First-principles data

Ga5AlP4As2 (Cm) by PBEsol => unit cell dimension a 16.98 Å, unit cell dimension b 3.900 Å, c-axis lattice parameter 7.803 Å, volumetric mass density 4.288 g/cm³, mean nearest-neighbour distance 2.371 Å, interaxial angle β in the conventional cell 103.3 degrees
SnGeO4 (P-3m1), -1% biaxial strain in the (0001) plane by rVV10 => unit cell dimension a 3.082 Å, c-axis lattice parameter 9.065 Å, volumetric mass density 5.685 g/cm³, mean nearest-neighbour distance 2.050 Å, shortest Sn–X distance (X in the first shell) 2.091 Å, longest center-to-vertex distance in the Sn coordination polyhedron 2.091 Å